At the WC level, Ba3Y [#225] shows an E_f of 0.1 eV per atom.
At the AM05 level, Zr2CuAl [I4/mmm] shows an E_f of -0.3 eV per atom.
At the r²SCAN+SOC level, Ca2Y6Ga3Si [#107] shows an E_f of -0.4 eV per atom.
At the SevenNet-l3i5 (machine-learned potential) level, cubic double perovskite strontium aluminum tantalate shows an E_f of -3.1 eV per atom.
At the optB88-vdW level, Cs2MoOF5 [#107] shows an E_f of -3.0 eV per atom.
At the DFT-HSE06 level, V4CrFe [#123] shows an E_f of 0.2 eV per atom.
At the DFT-PBEsol level, CuAl3As2Te2 [#115] shows an E_f of -0.4 eV per atom.
At the BEEF-vdW level, Y2AlSi3 [#44] shows an E_f of -0.6 eV per atom.
At the DFT-PBEsol level, CaMgAuAl [#36] shows an E_f of -0.5 eV per atom.
At the PET-OMat-S (machine-learned potential) level, Ca2PtBi3 [R32] (remark: doubtful: this method may have relaxed the cell to another structure than the given one) shows an E_f of -0.4 eV per atom.
At the MACE-MPA-0 (machine-learned potential) level, FeCo4Ge3 [P4/mmm] shows an E_f of -0.1 eV per atom.
According to DFT (LDA), ordered Ga0.2Al0.8N [#44] (remark: doubtful: it includes the strain energy of another functional's geometry) has an E_f of -1.5 eV per atom.
At the r²SCAN+rVV10 level, TiNiCuAl [#216] shows an E_f of -0.5 eV per atom.
According to WC, Na2BaP2 [#139] has an E_f of -0.6 eV per atom.
At the DFT-PBEsol level, Mg3Zn3S2Te4 [#156] shows an E_f of -0.7 eV per atom.
According to r²SCAN+rVV10, ordered Sn0.25Ge0.75S [#156] (remark: doubtful: it relaxed to a cell whose proportions differ from the given one's by over 8%) has an E_f of -0.3 eV per atom.
At the r²SCAN+D3(BJ) level, AgCuAl2S4 [#121] shows an E_f of -1.0 eV per atom.
According to rev-vdW-DF2, V3Mo2Rh [#123] has an E_f of -0.2 eV per atom.
At the MS2 level, Fe5Sn [P-3m1] (remark: doubtful: it includes the strain energy of another functional's geometry) shows an E_f of 0.0 eV per atom.
At the DFT-PBEsol level, ordered YTiSi0.5Ge0.5 [#74] shows an E_f of -0.7 eV per atom.
At the DFT-PBEsol level, Mg2HfO4 [#12] shows an E_f of -3.0 eV per atom.
According to DFT-r2SCAN, rhodium orthovanadate (RhVO4) [#109] has an E_f of -1.8 eV per atom.
At the DFT-PBEsol level, CoSb2-type rhodium diphosphide shows an E_f of -0.5 eV per atom.
According to optB88-vdW, V6C3N [#146] (remark: doubtful: it includes the strain energy of another functional's geometry) has an E_f of -0.7 eV per atom.